Calculated properties

crystal  symmetry  method  lightness in the CIE L*a*b* color space  redness (a*)  CIELAB yellow-blue coordinate b*  CIELAB chroma
Ba$_{4}$Sc$_{3}$UO$_{12}$  Im-3m  r2SCAN  42  -2  -6  7
Cs$_{2}$TlAg$_{2}$Br$_{7}$  I4/mmm  r2SCAN+rVV10  25  32  3  32
CrRhGa2  Fm-3m  r2SCAN  74  1  2  2
AuIn$_{2}$Ga$_{2}$  P4/mbm  r2SCAN  93  0.00  0.00  0.00
WCrRh$_{6}$  P4/mmm  r2SCAN  86  0.00  2  2
Ag$_{3}$TeS$_{4}$  I-42m  r2SCAN+rVV10  65  -6  2  6
filled skutterudite CaRu$_{4}$As$_{12}$  -  r2SCAN  74  -4  0.00  4
SrAl$_{7}$  Fm-3m  r2SCAN  92  0.00  -1  1